First-principles data

Formula; Space group; Theory; Absorption cross section per unit volume of a small sphere in water from 400 to 700 nm [μm²/μm³]; Absorption cross section per unit volume of a small sphere in water from 700 to 1350 nm [μm²/μm³]
ScHf4Rh5; P4/mmm, tetragonal; r2SCAN; 21; 7.1
HfTaNb4; C2/m; r2SCAN; 16; 3.7
Ni5GaBi; P4/mmm, tetragonal; r2SCAN; 20; 3.3
CoNiCuGa; F-43m, cubic; r2SCAN; 25; 4.4
BaIn2Ga2; I4/mmm, tetragonal; r2SCAN; 11; 4.9
Zr6IrZn; R-3; r2SCAN; 15; 3.9
Sc4NiZn3; P4/mmm, tetragonal; r2SCAN; 18; 9.4
Ca2Au3As; Fmmm; r2SCAN; 22; 3.8
MgCu2Ag; Pmmn, orthorhombic; r2SCAN; 26; 1.4
Ti2Ag; I4/mmm, tetragonal; r2SCAN; 14; 3.8
Au7In2SnBi2; C2/m, monoclinic; r2SCAN; 15; 2.5
IrPdSb4; P2_1/c, monoclinic; r2SCAN; 11; 4.0
Sc6BiAs2P3; C2/m, monoclinic; r2SCAN; 12; 5.0
TaRuRhCu; F-43m, cubic; r2SCAN; 9.4; 4.5
NdIrSi3; I4mm, tetragonal; r2SCAN; 12; 4.7
CaAuIn4; Cmcm, orthorhombic; r2SCAN; 11; 3.1
Ca2Mg3Cd; P63/mmc; r2SCAN; 27; 3.2
Ni5ZnGa2; Cmmm, orthorhombic; r2SCAN; 21; 3.3
Cu2OSe; Cmcm; r2SCAN; 32; 7.7
RhPtIn4; P4/mmm, tetragonal; r2SCAN; 26; 2.6
Ti3AuZn2; P4/mmm, tetragonal; r2SCAN; 17; 6.3
MgNi3Zn4; P4/mmm, tetragonal; r2SCAN; 19; 5.5
Ba3Pd2Pt7; R-3m, rhombohedral; r2SCAN; 16; 4.9
SbSe; P-3m1, trigonal; r²SCAN+rVV10; 7.4; 2.0
ZrTaPd14; P4/mmm, tetragonal; r2SCAN; 11; 4.6
Ni7Ge; Fm-3m; r2SCAN; 16; 3.4
Ce2PS; I4_1/amd, tetragonal; r2SCAN; 14; 18
MoCr4Al; F-43m, cubic; r2SCAN; 8.0; 2.0
C14 TiFe2; -; r2SCAN; 12; 3.4
ZrRu2; P63/mmc; r2SCAN; 8.9; 2.6
TiWC; P21/c; r2SCAN; 11; 4.7
Ag3SnTe3; R-3, rhombohedral; r²SCAN+rVV10; 11; 5.6